First-principles data

compound & space group & theory & remark & bulk modulus [GPa] \\
\hline
HfMoN & P4/nmm & PET-MAD-S 1.6 (machine-learned potential) & - & 236 \\
Ba2TiOS3 & Immm & GGA-PBEsol & - & 75 \\
AgGa3As2Se2 & P-4m2 & DFT-LDA & - & 71 \\
SrAu2PdGe & Imm2, #44 & PET-MAD-S 1.6 (machine-learned potential) & doubtful: it relaxed to a cell whose proportions differ from the given one's by over 8% & 85 \\
ordered IrIn0.5Ga0.5 & P4/mmm, #123 & DFT-LDA & - & 225 \\
RbNa4AuP2 & R-3m, #166 & GGA-PBEsol & - & 21 \\
LaPtCuGa & R3m, #160 & GGA-PBEsol & - & 90 \\
LaPtSb & F-43m, #216 & DFT-LDA & - & 102 \\